Simulation summary

## Cs2ZnPb (#63)
r2SCAN results
5p orbital population per Cs atom (occupied states): 6.0
barycentre of the filled part of the Cs 5p band referenced to the valence band edge E_v: -10.32 eV
3d orbital population per Zn atom (occupied states): 10
barycentre of the filled part of the Zn 3d band referenced to the valence band edge E_v: -7.10 eV
6s orbital population per Pb atom (occupied states): 1.8
barycentre of the filled part of the Pb 6s band referenced to the valence band edge E_v: -8.02 eV

## Hf3CuZn2 (P4/mmm)
r2SCAN results
5d orbital population per Hf atom (occupied states): 3.4
centroid of the occupied Hf 5d PDOS (E_F = 0): -2.02 eV
3d orbital population per Cu atom (occupied states): 9.6
centroid of the occupied Cu 3d PDOS (E_F = 0): -3.44 eV
3d orbital population per Zn atom (occupied states): 9.9
centroid of the occupied Zn 3d PDOS (E_F = 0): -7.40 eV

## Y8Pd2Zn (#12)
r2SCAN results
4d orbital population per Y atom (occupied states): 2.1
centroid of the occupied Y 4d PDOS (E_F = 0): -1.26 eV
4d orbital population per Pd atom (occupied states): 9.2
centroid of the occupied Pd 4d PDOS (E_F = 0): -3.41 eV
3d orbital population per Zn atom (occupied states): 9.9
centroid of the occupied Zn 3d PDOS (E_F = 0): -7.07 eV

## Y4RuPt (C2/c)
r2SCAN results
4d orbital population per Y atom (occupied states): 2.0
centroid of the occupied Y 4d PDOS (E_F = 0): -1.97 eV
4d orbital population per Ru atom (occupied states): 7.5
centroid of the occupied Ru 4d PDOS (E_F = 0): -2.17 eV
5d orbital population per Pt atom (occupied states): 9.0
centroid of the occupied Pt 5d PDOS (E_F = 0): -3.74 eV

## Na2CeSbS4 (#10)
r2SCAN results
5d orbital population per Ce atom (occupied states): 1.8
4f orbital population per Ce atom (occupied states): 1.2
barycentre of the filled part of the Ce 4f band referenced to the valence band edge E_v: -0.31 eV
5s orbital population per Sb atom (occupied states): 1.9
barycentre of the filled part of the Sb 5s band referenced to the valence band edge E_v: -8.90 eV
5p orbital population per Sb atom (occupied states): 2.2

## KBiSnI6 (#149)
r²SCAN+rVV10 results
3p orbital population per K atom (occupied states): 6.0
barycentre of the filled part of the K 3p band referenced to the valence band edge E_v: -13.40 eV
6s orbital population per Bi atom (occupied states): 2.0
barycentre of the filled part of the Bi 6s band referenced to the valence band edge E_v: -10.61 eV
6p orbital population per Bi atom (occupied states): 2.3
5s orbital population per Sn atom (occupied states): 2.0

## YMnS3 (Pnma)
r2SCAN results
4d orbital population per Y atom (occupied states): 1.8
3d orbital population per Mn atom (occupied states): 5.3
centroid of the occupied Mn 3d PDOS (E_F = 0): -3.55 eV
3p orbital population per S atom (occupied states): 4.8
centroid of the occupied S 3p PDOS (E_F = 0): -3.48 eV

## AgBeAsO4 (#82)
r2SCAN results
4d orbital population per Ag atom (occupied states): 9.9
barycentre of the filled part of the Ag 4d band referenced to the valence band edge E_v: -1.25 eV
4s orbital population per As atom (occupied states): 0.6
barycentre of the filled part of the As 4s band referenced to the valence band edge E_v: -10.00 eV
4p orbital population per As atom (occupied states): 1.2
barycentre of the filled part of the As 4p band referenced to the valence band edge E_v: -6.21 eV

## K5AlW6O22 (C2)
r2SCAN results
2p orbital population per O atom (occupied states): 4.9
barycentre of the filled part of the O 2p band referenced to the valence band edge E_v: -2.09 eV

## CaRuAl4Si2 (P4/mmm)
r2SCAN results
4d orbital population per Ru atom (occupied states): 7.9
centroid of the occupied Ru 4d PDOS (E_F = 0): -2.41 eV
3p orbital population per Al atom (occupied states): 2.0
centroid of the occupied Al 3p PDOS (E_F = 0): -3.96 eV
3p orbital population per Si atom (occupied states): 3.3
centroid of the occupied Si 3p PDOS (E_F = 0): -3.45 eV

## TlBiCuCl6 (#5)
r²SCAN+U+rVV10 results
6s orbital population per Tl atom (occupied states): 2.0
barycentre of the filled part of the Tl 6s band referenced to the valence band edge E_v: -2.80 eV
6p orbital population per Tl atom (occupied states): 0.7
6s orbital population per Bi atom (occupied states): 2.0
barycentre of the filled part of the Bi 6s band referenced to the valence band edge E_v: -9.03 eV
6p orbital population per Bi atom (occupied states): 1.8

## La2CuN (#63)
r2SCAN results
5d orbital population per La atom (occupied states): 1.9
centroid of the occupied La 5d PDOS (E_F = 0): -2.20 eV
4f orbital population per La atom (occupied states): 0.2
centroid of the occupied La 4f PDOS (E_F = 0): -2.13 eV
3d orbital population per Cu atom (occupied states): 9.7
centroid of the occupied Cu 3d PDOS (E_F = 0): -3.10 eV

## BiKrF7 (#14)
r²SCAN+rVV10 results
6s orbital population per Bi atom (occupied states): 0.9
barycentre of the filled part of the Bi 6s band referenced to the valence band edge E_v: -7.60 eV
6p orbital population per Bi atom (occupied states): 0.8
barycentre of the filled part of the Bi 6p band referenced to the valence band edge E_v: -2.91 eV
4p orbital population per Kr atom (occupied states): 4.8
barycentre of the filled part of the Kr 4p band referenced to the valence band edge E_v: -2.86 eV

## Ca2In3Ga (#25)
r2SCAN results
4p orbital population per Ga atom (occupied states): 2.6
centroid of the occupied Ga 4p PDOS (E_F = 0): -2.67 eV

## Sr2Pd4SnAs3 (#115)
r2SCAN results
4s orbital population per As atom (occupied states): 1.7
centroid of the occupied As 4s PDOS (E_F = 0): -11.33 eV
4p orbital population per As atom (occupied states): 3.8
centroid of the occupied As 4p PDOS (E_F = 0): -3.50 eV

## Zr8Al2C3N3 (P-3m1)
r2SCAN results
4d orbital population per Zr atom (occupied states): 2.7
centroid of the occupied Zr 4d PDOS (E_F = 0): -3.11 eV
3p orbital population per Al atom (occupied states): 2.2
centroid of the occupied Al 3p PDOS (E_F = 0): -2.16 eV
2p orbital population per C atom (occupied states): 3.3
centroid of the occupied C 2p PDOS (E_F = 0): -2.92 eV

## V4GeC2 (#166)
r2SCAN results
2p orbital population per C atom (occupied states): 3.3
centroid of the occupied C 2p PDOS (E_F = 0): -4.57 eV

## RbCd2InCl6 (#15)
r²SCAN+rVV10 results
5p orbital population per In atom (occupied states): 0.9
3p orbital population per Cl atom (occupied states): 5.6
barycentre of the filled part of the Cl 3p band referenced to the valence band edge E_v: -2.63 eV

## Y3CrAl3Si2 (P-62m)
r2SCAN results
3p orbital population per Si atom (occupied states): 3.0
centroid of the occupied Si 3p PDOS (E_F = 0): -2.99 eV

## RbPdH (#63)
r2SCAN results
4p orbital population per Rb atom (occupied states): 6.0
barycentre of the filled part of the Rb 4p band referenced to the valence band edge E_v: -11.50 eV
4d orbital population per Pd atom (occupied states): 9.6
barycentre of the filled part of the Pd 4d band referenced to the valence band edge E_v: -1.18 eV
1s orbital population per H atom (occupied states): 1.2
barycentre of the filled part of the H 1s band referenced to the valence band edge E_v: -4.28 eV

## C4H4N8O2 (#14)
r²SCAN+rVV10 results
2p orbital population per N atom (occupied states): 3.1
barycentre of the filled part of the N 2p band referenced to the valence band edge E_v: -5.42 eV

## Tb3SbO7 (#63)
r2SCAN results
2p orbital population per O atom (occupied states): 5.0
barycentre of the filled part of the O 2p band referenced to the valence band edge E_v: -2.18 eV

## Sr3Au4Sn2 (C2/m)
r2SCAN results
5d orbital population per Au atom (occupied states): 9.8
centroid of the occupied Au 5d PDOS (E_F = 0): -4.55 eV
5s orbital population per Sn atom (occupied states): 1.7
centroid of the occupied Sn 5s PDOS (E_F = 0): -7.21 eV
5p orbital population per Sn atom (occupied states): 3.4
centroid of the occupied Sn 5p PDOS (E_F = 0): -2.43 eV

## C13H14N2O4 (#2)
r²SCAN+rVV10 results
2p orbital population per N atom (occupied states): 3.4
barycentre of the filled part of the N 2p band referenced to the valence band edge E_v: -5.34 eV